DFT results

- Co8Ge3Si5 (R3), neutral Co-on-Ge antisite, 64-atom cell: r²SCAN (remark: doubtful: the result may have an error that comes from the set-up or the analysis) mean outward shift of the defect site's first shell of neighbours -0.019 Å
- tetragonal CrMn2Si (P4/mmm), neutral Cr antisite on the Mn site (Cr_{Mn}), 32-atom host supercell: PBEsol+DMFT largest lasting moment of a d shell in the paramagnet 0.256 μB, largest instantaneous moment of a d shell 1.909 μB
- delafossite AgInO2 (R-3m), Au at the In position (Au_{In}), 1-in-7 replacement: r²SCAN lattice constant a 3.292 Å, lattice constant c 18.97 Å, mean distance from the doped site to its 6 nearest neighbours 2.220 Å, change in volume per atom 0.196 %
- rhombohedral PtAg3 (R-3m), (11-20) surface, 5.6-Å-thick slab: GGA-PBEsol density of states within about 0.2 eV of the Fermi level 0.431 states/eV per atom
- Sc2GeTe (P63/mmc), Sb substituting for Ge, 1 in 8: BEEF-vdW density of states within about 0.4 eV of the Fermi level 0.313 states/eV per atom
- tetragonal AgCu4Zn5 (P4/mmm), (101) surface, 11.2-Å-thick slab: LDA (remark: doubtful: it includes the strain energy of another functional's geometry) surface energy 1.66 J/m²
- alpha-CaF2, (311) surface, 16.3-Å-thick slab: r2SCAN+D4 ionization potential 7.67 eV [observed: CaF2 (Fm-3m): ionisation energy = 11.96 eV (printed as work function, Fermi energy plus half the gap)]
- SrCa2Zn2 (I4/mmm), (100) surface, 7.4 Å film: r2SCAN+SOC density of states within about 0.2 eV of the Fermi level 0.749 states/eV per atom
- monoclinic Ga3Al2BAs6 (C2), Si at the B position (Si_{B}), Si doping level: 25%: BEEF-vdW theoretical widest gap near the Fermi level 0.994 eV, theoretical gap between filled and empty levels 0.000 eV
- Ti6ZnAs2 (P31m), neutral Ti-on-Zn antisite, 54-atom cell: r²SCAN mean outward shift of the defect site's first shell of neighbours 0.012 Å, largest shift of a host atom 0.045 Å
- Mg2Zn6S7Se (Pm): DSH theoretical widest gap near the Fermi level 3.914 eV, theoretical gap between filled and empty levels 3.914 eV
- tetragonal TaIrCoAl (P4mm), neutral vacant Al site (Va_{Al}), 32-atom host supercell: HSE density of states within about 0.4 eV of the Fermi level 0.503 states/eV per atom
- rhombohedral Pd3Zn2Al2 (R-3m), (0001) surface, 13.6-Å-thick slab: LDA (remark: doubtful: it includes the strain energy of another functional's geometry) surface energy 1.54 J/m²
- orthorhombic MnFeB2 (Amm2), (010) surface, 7.2-Å-thick slab: r²SCAN density of states within about 0.2 eV of the Fermi level 0.416 states/eV per atom, spin polarisation near the Fermi level -26.61 %, largest spin moment on one atom 3.343 μB
- monoclinic HgSbTeI (Cm): HSE volume 37.0 Å³ per atom
- 2H-NbSe2, S at the Se position (S_{Se}), 1-in-16 replacement: GFN1-xTB (tight binding) (remark: doubtful: it relaxed to a cell whose proportions differ from the given one's by over 8%) density of states within about 0.4 eV of the Fermi level 1.014 states/eV per atom
- triclinic Pt3Ge2Si2 (P-1), Sb at the Ge position (Sb_{Ge}), 1-in-10 replacement: r2SCAN+SOC density of states within about 0.4 eV of the Fermi level 0.282 states/eV per atom
- orthorhombic TiNb5Ge2 (Amm2): r²SCAN formation energy -0.30 eV per atom
- Rh4Ni (I4/mmm), neutral C interstitial, 25-atom cell: HSE density of states within about 0.4 eV of the Fermi level 0.897 states/eV per atom
- tetragonal Au14ZnIn (P4/mmm), Ag at the Au position (Ag_{Au}) (site 2 of 5), 1-in-28 replacement: HSE density of states within about 0.4 eV of the Fermi level 0.271 states/eV per atom
- orthorhombic SrIn5 (Cmmm), (100) surface, 4.7-Å-thick slab: GGA-PBEsol surface energy 0.60 J/m²
- rhombohedral Mg2Zn3S3Te2 (R3m), (11-20) surface, 8.2-Å-thick slab: MS1 (remark: doubtful: it includes the strain energy of another functional's geometry) surface energy 0.33 J/m²
- cubic Zr4O (Pm-3m), neutral vacant O site (Va_{O}), 40-atom host supercell, O-rich regime: GGA-PBEsol formation energy 6.30 eV
- orthorhombic La3ScO6 (Amm2), (010) surface, 14.0-Å-thick slab: HSE electron affinity 1.53 eV
- rhombohedral InAl3Sb4 (R3m), (11-20) surface, 4.4-Å-thick slab: HSE theoretical smallest direct gap 2.065 eV
- Ca3PdAl3Ge2 (P-62m): r²SCAN density of states within about 0.4 eV of the Fermi level 0.379 states/eV per atom, shear modulus (Hill average) 51.22 GPa, Young's modulus (Hill average) 123.9 GPa, elastic constant C11 122.1 GPa, elastic constant C12 35.71 GPa, elastic constant C13 47.28 GPa
- CuSbSeTe (C2/m): rev-vdW-DF2 (remark: doubtful: the gap is so narrow that the bands may be inverted) hole mass (harmonic mean over directions) 0.447 m_e
- ullmannite-type IrBiTe, neutral vacant Te site (Va_{Te}), 48 atoms per supercell, pure elements as reference: GGA-PBEsol formation energy 3.90 eV
- hexagonal Mg3Y3AuCu2 (P-62m): GGA-PBEsol density of states within about 0.2 eV of the Fermi level 0.888 states/eV per atom, shear modulus (Hill average) 22.82 GPa, Young's modulus (Hill average) 61.61 GPa, elastic constant C11 92.72 GPa, elastic constant C12 50.91 GPa, elastic constant C13 61.71 GPa
- trigonal Mg3Cd3Se4Te2 (P3m1), As at the Te position (As_{Te}) (next to 4 Cd), 1-in-8 replacement: HSE (remark: doubtful) theoretical widest gap near the Fermi level 1.233 eV, net spin moment of the cell 0.000 μB, largest spin moment on one atom 0.000 μB
- rhombohedral Ni3InC (R-3m), Cl at the C position (Cl_{C}), 1-in-7 replacement: rev-vdW-DF2 density of states within about 0.4 eV of the Fermi level 0.461 states/eV per atom
- hexagonal Ti5Si3, Pt at the Si position (Pt_{Si}), 1-in-12 replacement: GGA-PBEsol substitution energy 0.68 eV